Simulation summary

| compound | space group | system | method | remark | isotropic ¹¹B hyperfine coupling a [MHz] | axial ¹¹B hyperfine coupling b (A∥ = a + 2b) [MHz] |
|---|---|---|---|---|---|---|
| diamond cubic Si | Fd-3m | B_Si-Ni_i pair, charge 0, spin 1/2, about Cs symmetry, nucleus: B with 4 Si at 2.07 to 2.17 Å and 1 Ni at 2.10 Å, part of the defect, 2.1 Å from the atom with the most spin | r2SCAN on HSE06 geometries | another electronic state than HSE06's; in a test radical the isotropic part was over 25% off the all-electron value | -5.70 | -0.79 |
| c-BN | - | vanadium substituting for boron, charge 0, spin 1, about Td symmetry, nucleus: B with 4 N at 1.55 to 1.57 Å, 4.44 Å from the atom with the most spin, mean of 12 alike | HSE | in a test radical the isotropic part was over 25% off the all-electron value | 0.13 | 0.27 |
| 4H-SiC | P63mc | B on C's site next to S on C's site, 4H polytype, charge 0, spin 1/2, on the hexagonal site of C and the quasi-cubic site of C, about C1 symmetry, nucleus: B with 4 Si at 1.87 to 1.92 Å, part of the defect, 4.82 Å from the atom with the most spin | r2SCAN on HSE06 geometries | probably depends on the cell's size; in a test radical the isotropic part was over 25% off the all-electron value | 0.10 | 0.09 |